First-principles data

Task: estimate the PBEsol result for SnGeSi2O8 (space group Cmmm) (remark: without LO-TO splitting).
Answer: maximum zone-center phonon frequency (no LO-TO splitting) 860 cm^-1

Q: What does LDA give for AlInZr₂ (space group P4/mmm, tetragonal) (+1% biaxial strain in the (100) plane) (remark: without LO-TO splitting)?
A: The maximum zone-center phonon frequency (no LO-TO splitting) is 307 cm^-1.

Q: What does PBEsol give for Ga₃InPt₄Ge₄ (space group P4̄3m, cubic) (remark: without LO-TO splitting)?
A: The maximum zone-center phonon frequency (no LO-TO splitting) is 207 cm^-1.

Task: estimate the r2SCAN result for PtSrO₃ (space group Imma, orthorhombic) (+2% biaxial strain in the (100) plane) (remark: without LO-TO splitting).
Answer: maximum zone-center phonon frequency (no LO-TO splitting) 624 cm^-1

Q: What does rVV10 give for AlGa₇S₈ (space group P3m1, trigonal) (+1% uniaxial strain along [11-20], other dimensions held) (remark: without LO-TO splitting)?
A: The maximum zone-center phonon frequency (no LO-TO splitting) is 432 cm^-1.

Task: estimate the PET-OMat-S (machine-learned potential) result for Ga₄Ni₃CoGe₄ (space group I4̄2m, tetragonal) (remark: without LO-TO splitting).
Answer: maximum zone-center phonon frequency (no LO-TO splitting) 261 cm^-1

Task: estimate the PET-OMat-S (machine-learned potential) result for AlKPH (space group P6₃mc, hexagonal) (remark: without LO-TO splitting).
Answer: maximum zone-center phonon frequency (no LO-TO splitting) 1641 cm^-1

Q: What does r2SCAN give for In₂ScAlN₄ (space group Cmmm, orthorhombic) (remark: without LO-TO splitting)?
A: The maximum zone-center phonon frequency (no LO-TO splitting) is 670 cm^-1.

Q: What does r2SCAN give for RuN2 (space group Pnnm) (remark: without LO-TO splitting)?
A: The maximum zone-center phonon frequency (no LO-TO splitting) is 1013 cm^-1.

Q: What does PET-OMat-S (machine-learned potential) give for MnCoCaGe₂ (space group I4̄m2, tetragonal) (+1% biaxial strain in the (001) plane) (remark: without LO-TO splitting)?
A: The maximum zone-center phonon frequency (no LO-TO splitting) is 276 cm^-1.

Task: estimate the MACE-MPA-0 (machine-learned potential) result for Li₂KCsO₂ (space group Cm, monoclinic) (on the lattice of CsKIn2O2) (remark: without LO-TO splitting).
Answer: maximum zone-center phonon frequency (no LO-TO splitting) 496 cm^-1

Task: estimate the r2SCAN result for NbLu₆O₁₂ (space group R3̄, rhombohedral) (remark: without LO-TO splitting).
Answer: maximum zone-center phonon frequency (no LO-TO splitting) 757 cm^-1

Task: estimate the N12 result for zinc-blende CdSe (space group F-43m) (-3% uniaxial strain along [110]) (remark: without LO-TO splitting).
Answer: maximum zone-center phonon frequency (no LO-TO splitting) 167 cm^-1
Experiment gives unstrained CdSe (zincblende, F-43m) a zone-centre TO phonon of 169 cm⁻¹ (300 K).

Q: What does rVV10 give for Mo₃SnSe₂Te₆ (space group P3m1, trigonal) (remark: without LO-TO splitting)?
A: The maximum zone-center phonon frequency (no LO-TO splitting) is 285 cm^-1.

Task: estimate the PBEsol result for TiMo₂Si₃ (space group Amm2, orthorhombic) (+1.5% uniaxial strain along [010]) (remark: without LO-TO splitting).
Answer: maximum zone-center phonon frequency (no LO-TO splitting) 396 cm^-1

Q: What does r2SCAN give for CuBa₂O₂F₂ (space group I4/mmm, tetragonal) (+5.4% shear strain between [110] and [001]) (remark: without LO-TO splitting)?
A: The maximum zone-center phonon frequency (no LO-TO splitting) is 529 cm^-1.